DFT results

compound	space group	system	functional	lattice contribution to the thermal conductivity at 300 K, maximum over all directions (Boltzmann transport, HSE06) [W/mK]	average isotopically pure lattice thermal conductivity at 300 K (BTE, HSE06) [W/mK]	4-phonon scattering normalised by total scattering for heat-transporting modes at 300 K (phonon Boltzmann equation, HSE06 hybrid DFT) [%]	mean free path above which phonons carry half of the heat at 300 K (Boltzmann transport, HSE06) [nm]	phonon thermal conductivity along a at 300 K from the BTE with HSE06 force constants [W/mK]	lattice thermal conductivity along the b axis at 300 K from the Boltzmann transport equation with HSE06 [W/mK]
Ga5P3Te3	#8	temperature: 300, grain: 20	HSE06	10.73	9.94	6.4	127.4	10.68	9.34